β-Ga2O3 (C2/m), Fe on Ga's site, on the Ga site with 6 O neighbours at a mean 2.00 Å, net spin 5 μB at charge 0 and 4 μB at charge -1
functional: HSE06
remark: this level is far from its measurements
(0/−) level relative to the valence band maximum: 3.76 eV
(0/−) level's depth below the conduction band minimum: 0.45 eV
lab value: Ga2O3 (β, C2/m): defect level below the conduction band = 0.8 eV (single crystal, for Fe, acceptor, Fe on Ga site, E2 electron trap, approximate)